DFT results

With DFT (PBEsol), we obtain for WMo2 (Fmmm) (+2% uniaxial strain along [001]) a longest distance from W to its first shell of neighbours of 2.757 Å and a mean transverse strain of -0.592 %. With SevenNet-l3i5 (machine-learned potential), we obtain for hexagonal YGaSi (P-62m) an elastic constant C44 of 27.86 GPa. With rev-vdW-DF2, we obtain for CdI2-type MnI2 (at 6 GPa) (remark: not the ground state; without LO-TO splitting) a highest zone-center phonon of 203 cm-1. With DFT (PBEsol), we obtain for a sheet of InTe (on the lattice of InSe) a mean distance to the nearest neighbour of 2.763 Å, a height between the outermost atoms of 5.842 Å and a mean distance from the Te site to its 3 nearest neighbours of 2.777 Å.